According to r²SCAN+rVV10, an N atom (in C4H12N2Si; bonded to 2 C and Si; N-C 1.38 to 1.46 Å, N-Si 1.74 Å) of the adsorbed product of the step O-SiH(NMe2)2* + H → O-SiH(NMe2)(NMeCH2)* + H2 (earlier: SiH(NMe2)3 binds at O-H and loses NMe2 as HNMe2) on α-cristobalite SiO2(101) with 4.9 single silanols per nm² (coverage 0.61 per nm²) (remark: the product may have lower forms) has a height above the adsorbate-free surface's top heavy atom of 2.3 Å.
According to r²SCAN+rVV10, a Cl atom (bonded to Mo, and to Hf of the surface; Cl-Mo 2.46 Å, Cl-surface Hf 2.72 Å) of intact adsorbed MoOCl4 on monoclinic HfO₂(1̄11) hydroxylated to 2.3 bridged and 2.3 terminal OH groups/nm² (areal coverage of 0.76 per square nanometer) (remark: partly dissociated, with a bond stretched by over 18%; a bond of the surface opens) has a height above the adsorbate-free surface's top heavy atom of 0.8 Å.